Calculated properties

Si-Si oxidation in the Si(SiH3)(OH)2-SiH3 silicon cluster model by Cl2(aq), 3 extra explicit waters, c(etchant) = 1 mol/L, oxidation in one step by LC-ωPBE-D3(BJ)/SMD//B3LYP-D4 (remark: this method missed its lab check) → Gibbs energy change ΔG for forming the prereaction complex from the separated reactants at 25 °C 13.0 kJ/mol, Gibbs free energy of activation from the separated reactants, 2 × Si–Cl formed, Si–Si and Cl–Cl broken, T = 25 °C 79.5 kJ/mol, Gibbs free energy change from the separated reactants to the product complex at 25 °C -410.6 kJ/mol
β-Ga2O3 in C2/m, point defect Mo_{Ga}, tetrahedral Ga site, charge state +1, 2 unpaired electrons by r²SCAN + T-matrix (remark: not checked against measurements; the defect's scattering is probably a little low; a charged defect's resonance can depend on the cell's size; leaves out scattering by the defect's spin or reorientation) → minimum resonant phonon-scattering frequency, sharp or broad, from the phase shifts δ(ω) 1.6 THz
clean monoclinic HfO2(-111), reaction Sn(NMe2)4 → Sn(NMe2)3* + NMe2* (dissociative adsorption), surface cell area 1.31 nm² by r²SCAN+rVV10 (remark: not checked against measurements) → energy of adsorption before reaction, with negative values for bound states -3.48 eV, product energy referenced to the separated reactants -2.96 eV, reaction energy for the lowest-energy site found, from separated reactants to product -3.73 eV
bare bixbyite Y2O3(111), C atom (in C5H7O2; bonded to H and 2 C) of reacted acetylacetone (enol) (split into C5H7O2 (on Y) and H (on O)), coverage 0.52 per nm² by HSE06 ΔSCF on r²SCAN+rVV10 geometries (remark: its lab check passed, but had no case like this; other products may be lower) → C 1s core-level binding energy (CLBE, from the surface's pre-adsorption vacuum level, aligned to one measured peak) 289.40 eV
CZr in Fm-3m, Cd diffusion via vacancies, on the C sublattice, in a pair with one C vacancy by optB86b-vdW on r²SCAN geometries (remark: not checked against measurements) → vacancy–solute binding energy, positive for attraction 0.12 eV
alpha-N4Si3, point defect Er_{Si}, Wyckoff 6c, CN = 4 (N), d_avg = 1.74 Å by r²SCAN with HSE06 band edges (remark: a charge may not be stable; the host's gap may be too narrow; the carriers may be the host's own; this method missed its lab check; 4f levels left out) → trap level E_t − E_v (0/-) 1.51 eV, trap depth E_c − E_t (0/-) 4.62 eV
AlCTi2 in P6_3/mmc, bound N–vacancy pair, with the vacancy on the C site, by r²SCAN+rVV10 on rescaled r²SCAN geometries (remark: not checked against measurements) → log₁₀(N_vac/N_host) for a trapped N fraction of 0.5 at T = 100 °C -55.3, log₁₀(N_vac/N_host) for a trapped N fraction of 0.5 at T = 400 °C -30.9, log₁₀(N_vac/N_host) for a trapped N fraction of 0.5 at T = 800 °C -19.6
a-InZnO (In:Zn = 2:1), Zn atom (bonded to 5 O; 3.32 Å from the defect) at interstitial H (charge -1; as a hydroxyl; nearest metals In at 2.2 Å, In at 2.5 Å, Zn at 2.5 Å, In at 2.9 Å and Zn at 3.2 Å) by r2SCAN meta-GGA (remark: not checked against measurements; a learned potential made the glass; it may ionize in a larger cell; metals trap two of the electrons, and in HSE06 such forms are almost never as stable as charge +1; without the cell's charged background, about 0.2 eV higher per unit of positive charge; with the core hole its sign may differ) → initial-state Zn 1s core-level shift (CLS) from the mean Zn binding energy in the defect-free film -0.42 eV, initial-state Zn 1s core-level shift (CLS) from the same atom's binding energy in the pristine structure -0.13 eV
reaction Co(iPr-dad)2(g) + 2 SiH4(g) → CoSi2(s) + 4 CH3CCH(g) + 4 HCN(g) + 10 H2(g), iPr-dad: 1,4-diisopropyl-1,4-diazabutadiene by rev-vdW-DF2 (remark: this method missed its lab check, putting depositions too far uphill) → ZPE-uncorrected reaction energy (electronic energies only) 14.36 eV, ΔG_rxn (200 °C, each gas at 1 bar) 1.81 eV, ΔG_rxn (300 °C, each gas at 1 bar) -0.37 eV, ΔG_rxn (400 °C, each gas at 1 bar) -2.56 eV
Ni2Si in Pnma, point defect Ti_{i} by r2SCAN meta-GGA (remark: not checked against measurements; it pushes an atom of Ni off its site) → heat of solution of Ti from bulk titanium 2.88 eV
polar orthorhombic Hf0.75Zr0.25O2 (space group 29) with cation-site Gd at 6.25% and compensating O vacancies on 1.56% of the O sublattice, 0 GPa, Hf23Zr7Gd2O63 quasirandom supercell, single configuration by r²SCAN+rVV10 → effective coordination number around Gd 6.4, average first-shell bond length of Gd 2.292 Å, effective coordination number around Hf 6.7, average first-shell bond length of Hf 2.130 Å, effective coordination number around Zr 6.6, average first-shell bond length of Zr 2.142 Å
bare Al(111), ordered monolayer of the phosphonic acid C6H7O3P (R-PO(OH)2 → RPO3* + H2, R = phenyl) by rev-vdW-DF2 (remark: not checked against measurements; a thicker slab binds a little more weakly; a small difference, which magnifies errors; at one density or more, the molecules pull a cation off the surface, and may etch it) → ΔE_rxn per additional molecule for a coverage change from 4.15 to 4.84 nm⁻² (exothermic if negative) -8.2 eV
α-Al2O3 in R-3c, F_{O}–C_{Al} center, charge +1, spin 1/2, about C1 symmetry, nucleus: Al with 6 O at 1.76 to 2.17 Å, 3.14 Å from the atom with the most spin by r²SCAN on HSE06 geometries → aluminum-27 nuclear quadrupole coupling eQV_zz/h 7.19 MHz, local spin population from Voronoi analysis 0.007 electrons
rutile GeO2 in P42/mnm, vanadium (V, which isn't a vacancy) on Ge's site, charge 0, spin 1/2, about D2h symmetry, nucleus: V with 6 O at 1.91 to 1.92 Å, part of the defect and with the most spin by r²SCAN on HSE06 geometries (remark: transition-metal guests' couplings missed their lab check; the orbital term is left out, and may be large) → isotropic part of the ⁵¹V A tensor -78.4 MHz, A_dip(⁵¹V) (A_∥ = A_iso + 2A_dip) -98.8 MHz
wurtzite AlN, V_{N}–S_{N} center, charge -1, spin 1/2, about C1 symmetry, nucleus: Al with 3 N at 1.93 to 1.95 Å, 2.91 Å from the atom with the most spin by HSE06 hybrid DFT → aluminum-27 nuclear quadrupole coupling eQV_zz/h -5.56 MHz, asymmetry parameter of the electric-field-gradient (EFG) tensor 0.64, local spin population from Voronoi analysis 0.147 electrons, s contribution to the site's PAW-sphere spin magnetisation 0.021 electrons, p contribution to the site's PAW-sphere spin magnetisation 0.028 electrons, d-orbital spin population in the atom's PAW sphere 0.006 electrons
amorphous In-Ga-Zn oxide (In:Ga:Zn = 1:4:1), nearest metal to an H on metal at an O vacancy holding two H (charge +2) by LAK ΔSCF on r²SCAN geometries (remark: not checked against measurements; a learned potential made the glass; without the cell's charged background, about 0.2 eV higher per unit of positive charge; some sites include a lasting rearrangement of the glass) → mean Ga 2p core-level binding-energy shift over 7 Ga sites (relative to the Ga mean in the defect-free film) 0.11 eV, lowest shift in Ga 2p core-electron binding energy (ΔCEBE) among 7 gallium sites, measured from the gallium mean in the defect-free film -0.31 eV, Ga 2p core-level shift (CLS) from the mean Ga 2p BE of the defect-free film, maximum across the 7 sites that are Ga 0.49 eV
initially clean m-WO3(001) with an adsorbed HBr density of 5.5 × 10¹⁴ cm⁻², reaction HBr(g) → HBr(surface, split or whole), surface unit cell of 1.08 nm² by HSE06//r²SCAN+rVV10 (remark: not checked against measurements) → mean differential reaction energy over the range from zero to this coverage -0.48 eV, incremental reaction energy, averaged from 3.7 per nm² up to this coverage -0.49 eV
a-InGaO (In:Ga = 1:2), Ga atom (with a share of the trapped electrons; neighbours O at 1.83, 1.90 and 1.96 Å; nearest metal Ga at 2.41 Å; 2.01 Å from the defect) at an O vacancy (charge 0; the missing O was bonded to 3 Ga; nearest metals Ga at 1.6 Å, Ga at 2.0 Å, Ga at 2.1 Å, In at 3.3 Å and Ga at 3.4 Å) by HSE06 ΔSCF on r²SCAN geometries (remark: not checked against measurements; a learned potential made the glass; includes a lasting rearrangement of the glass) → Ga 2p binding energy relative to the average for gallium in the defect-free film -0.81 eV
3C-GaP, point defect Si_{P}, charge 0, spin 1/2, about Cs symmetry, nucleus: P with 4 Ga at 2.36 to 2.39 Å, 3.82 Å from the atom with the most spin, mean of 2 alike by DD-PBE0 on HSE06 geometries (remark: probably depends on the cell's size; sensitive to the k-mesh; the isotropic part lacks core polarization) → A_iso(³¹P) 19.2 MHz, ³¹P anisotropic hyperfine coupling constant b (A∥ = a + 2b) 19.5 MHz
As_Ti defect at a depth of 4.2 Å in Si-terminated C49-TiSi2(021), a < c < b axis convention by RPBE on rescaled rev-vdW-DF2 geometries (remark: the same calculation in rev-vdW-DF2 missed its lab check on pure metals; the real surface would probably be partly covered by its own adatoms; reference state: metastable, as a structure with a displaced host atom lies lower) → energy of segregation from the corresponding site 4.5 Å deep to this site (negative if favorable) 0.20 eV
an As vacancy near the interface of pseudomorphic In0.5Ga0.5As on InP(001), 0.8 Å into the In0.5Ga0.5As from interface 1, at a site bonded to 1 Ga + 3 In by HISS (remark: one site in one model; shallow levels aren't counted) → defect charge q stable over the whole In0.5Ga0.5As bandgap 1 e
amorphous 3:1:2 indium-gallium-zinc oxide, O atom (neighbours Zn at 1.92 Å (which has 4 O), Ga at 1.92 Å (5 O), In at 2.05 Å (6 O)), quenched sample no. 5, free of defects, convolved with a 1 eV broadening function, energies calibrated on the observed peak of ZnO by r²SCAN with a full core hole (remark: such values missed their lab check; a learned potential made the glass) → X-ray absorption onset E_onset at the O K edge (0.25 Mb criterion) 531.57 eV, O K-edge XAS centroid (528–548 eV) 538.55 eV, O K-edge XANES peak energy (peak 1 of 3) 533.4 eV, absorption peak position E_peak at the O K edge (peak 2 of 3) 538.8 eV, oxygen K-edge NEXAFS peak position (3rd peak out of 3) 540.6 eV
Fe4/Ir(111), lowest-energy structure found, unreacted with the surface by r²SCAN+rVV10 (remark: this method missed its lab check) → energy per atom to break the cluster up completely into isolated adatoms on the surface 0.10 eV, ΔE for detaching one adatom to infinite separation on the surface 0.21 eV, energy per atom relative to the bulk metal 0.27 eV, binding energy per atom relative to free atoms (positive = bound) 4.62 eV, energy cost of dividing into two surface-bound clusters with 2 and 2 atoms 0.40 eV
CH3CH(CH3)OH on Mo(110) with 4.5 preadsorbed N(CH3)2 per nm², 1.12 nm² surface supercell by optB88-vdW//rev-vdW-DF2 (remark: the same calculation in rev-vdW-DF2 missed its lab check on clean surfaces) → E_ads (negative if bound) -0.46 eV